- CoAg2Cu (P4/mmm): DFT-HSE06 net moment 0.6 μB/atom
- VPtS3Te (P3m1): SCAN net moment 0.2 μB/atom
- Ba2CaRuO6 (I4/m): mBEEF (remark: not the ground state) net moment 0.2 μB/atom
- Cr5Al (P4/mmm): DFT (LDA) net moment 0.0 μB/atom
- FeZn (Pm-3m): DFT (LDA) net moment 0.9 μB/atom
- Fe4Pd6ZnAg (I4/mmm): PBEsol+SOC net moment 1.1 μB/atom
- V2Ag3Au5 (Amm2): AM05 net moment 0.0 μB/atom
- vanadium ditelluride (P-6m2), +1% biaxial strain in the (0001) plane: DFT-HSE06 net moment 0.3 μB/atom